First-principles data

We ran r2SCAN on La2SiO5 in C2/c and found that its bulk modulus is 62 GPa.
We ran r²SCAN+rVV10 on C14H12Br2O2 in C2/c and found that its distance to the next valence band is 0.00 eV.
We ran r²SCAN+U on BaMn(BO3)2 in R-3 and found that its calculated least direct gap slope with log volume is -4.04 eV, its log moment slope with log volume is 0.42 and its hydrostatic bulk modulus is 106 GPa.
We ran r²SCAN+U on K2Co3(SO4)3(OH)2·2H2O in Cmc21 and found that its shear modulus is 24.9 GPa, its Young's modulus is 63.4 GPa, its Poisson ratio is 0.28, its density is 3.09 g/cm³, its hydrostatic bulk modulus is 46.8 GPa and its universal anisotropy index is 0.14.
When Ag9AlS6 (silver aluminum sulfide) in P1 is calculated with r2SCAN, the electron mass (at 17° from [1−10]) is 0.13 m_e, the electron mass (at 26° from the normal to the ac plane) is 0.16 m_e and the electron mass (along c) is 0.18 m_e.
When intermetallic Pd5In2Ga in Pbam is calculated with r2SCAN, the reflectance (450 nm) is 50 %, the reflectance (550 nm) is 56 %, the reflectance (633 nm) is 62 % and the reflectance (650 nm) is 63 %.
We ran r2SCAN on intermetallic MnRuRhZn in F-43m and found that its interband ε2 (3 eV) is 22 and its interband ε2 (5 eV) is 6.2.
When SmDy2ErN4 (samarium dysprosium erbium nitride) in P2/m is calculated with HSE06 (remark: 4f levels left out), the calculated least direct gap is 0.79 eV.
When BaN2 (barium nitride) in I4/mmm is calculated with r2SCAN, the mean Bader basin volume (Ba) is 25.2 Å³ and the mean Bader basin volume (N) is 15.4 Å³.
We ran r2SCAN on Sc2InS (scandium indium sulfide) in R-3m and found that its states at the Fermi level is 0.50 per eV per atom.
We ran r²SCAN+U on NaMn(CO3)2 in P-1 and found that its distance to the next valence band of its spin is 0.47 eV.
We ran r2SCAN on EuNiH3 (europium nickel hydride) in Pm-3m and found that its formation energy is -0.50 eV per atom.
We ran r2SCAN on VNi6 in R-3m and found that its reflectance (450 nm) is 63 %, its reflectance (550 nm) is 68 %, its reflectance (633 nm) is 74 % and its reflectance (650 nm) is 74 %.
When Hf6Ni16Si7 in Fm-3m is calculated with r2SCAN, the elastic constant (C11) is 379 GPa, the elastic constant (C12) is 133 GPa and the elastic constant (C44) is 112 GPa.
When Rh2PtAl in Cmmm is calculated with r2SCAN, the electrons per atom (filled shells, Rh 4d) is 8.3, the band centre from the Fermi level (filled shells, Rh 4d) is -2.70 eV, the electrons per atom (filled shells, Pt 5d) is 8.8, the band centre from the Fermi level (filled shells, Pt 5d) is -3.95 eV, the electrons per atom (filled shells, Al 3p) is 2.1 and the band centre from the Fermi level (filled shells, Al 3p) is -4.23 eV.
We ran r²SCAN+rVV10 on RbSO2Br in Pmmn and found that its field gradient Vzz (Rb) is 1.64 ×10²¹ V/m², its field gradient's asymmetry (Rb) is 0.55, its quadrupole coupling size (Rb) is 5.30 MHz, its highest NQR line (Rb) is 2.78 MHz, its field gradient Vzz (S) is -17.3 ×10²¹ V/m² and its field gradient's asymmetry (S) is 0.53.